Calculated properties

the oxygen-vacancy–sulfur complex near the interface of amorphous-SiO2-capped monolayer MoS2 (a-SiO2 side of interface 1, d = 1.8 Å) was studied in HISS (remark: one site in one model; not checked against measurements), where its passivation reaction energy (negative if exothermic) exchanging atoms with orthorhombic S8 (Fermi level at mid-gap of monolayer MoS2) equals -2.72 eV and its passivation reaction energy (negative if exothermic) from H2S, releasing H2 (Fermi level at mid-gap of monolayer MoS2) equals -2.22 eV.

a missing N atom with added S near the SiO2/Si3N4 interface (a-SiO2 side of interface 1, d = 1.1 Å) was studied in HSE06 (remark: one site in one model; the defect moves or rebonds away from this site; its rebonding leaves an atom further out short of a bond; not checked against measurements), where its passivation reaction energy (negative if exothermic) exchanging atoms with orthorhombic S8, Fermi level at mid-gap of amorphous Si3N4 equals 0.02 eV and its passivation reaction energy using H2S as the source and giving off H2 (negative for exothermic), with E_F at mid-gap of amorphous Si3N4 equals 0.44 eV.

the nitrogen-vacancy–sulfur complex near the interface of Si3N4-capped polar GaN (1.2 Å into amorphous Si3N4 from interface 1 (Ga face, (0001), of GaN)) was studied in HISS (remark: one site in one model; not checked against measurements), where its passivation reaction energy (negative if exothermic) exchanging atoms with orthorhombic S8 (Fermi level at mid-gap of GaN) equals -3.00 eV and its passivation reaction energy (negative if exothermic) from H2S, releasing H2 (Fermi level at mid-gap of GaN) equals -2.50 eV.